DFT results

compound, space group, case, theory, remark, result, experiment
CuTcO₄, "P4̄3m, no. 215", -, r²SCAN+U+rVV10, -, bulk modulus 94 GPa, -
Hf₅Ir₂Cu₃AlSn₄, "P1, no. 1", -, HSE06 hybrid DFT, -, calculated lowest direct bandgap 0.65 eV; calculated electronic band gap E_g with SOC included 0.37 eV, -
FeAl, "P4/mmm, no. 123", -, r2SCAN meta-GGA, -, modulus of rigidity 57 GPa; Young's modulus E 146 GPa, "FeAl (B2, Pm-3m): Young's modulus 261 GPa"
CuFeO(PO₄), "Pnma, no. 62", -, r²SCAN+U, -, max. atomic moment 3.91 Bohr magnetons; magnetisation μ_0M 0.00 T; energy gain of the FM state over the most stable alternative spin configuration -57 meV per magnetic atom, -
Tl2Ge5S6, P21/c, -, vdW-DF3-opt2, -, magnetic moment per atom 0.00 μB per atom, -
Ti3Ni20B6C, Imm2, no spin, r2SCAN meta-GGA, -, formation energy from the elements -0.30 eV atom⁻¹, -
CrWO₆, "P2₁/c, no. 14", -, HSE06 hybrid DFT, -, V/N 17.9 Å3/atom, -
Heusler Ru2TiAl, Fm-3m, -, r2SCAN meta-GGA, -, modulus of rigidity 98 GPa; Young's modulus E 257 GPa, -
BaLaSiO₃N(101) surface, "Pnma, no. 62", -, r2SCAN meta-GGA, "on (101), next to Ba, La and N", H₂ dissociated-state energy with the fragments next to each other (r2SCAN meta-GGA) -1.34 eV, -
orpiment (As₂S₃), "P2₁/c, no. 14", Ge substitutional on As, "r²SCAN+rVV10, against HSE06's band edges", -, "donor transition level below the conduction band minimum 1.62 eV; dopant acceptor ionisation energy from the valence-band edge 1.16 eV; ionization energy of the deepest defect level, measured from the nearer band edge 1.16 eV", -
Ni₆BP₂, "P6̄, no. 174", -, r2SCAN meta-GGA, -, calculated electronic band gap 0.00 eV, -
RaThSbS(001) surface, "P4/nmm, no. 129", -, r²SCAN+rVV10, -, surface energy γ 0.38 J/m², -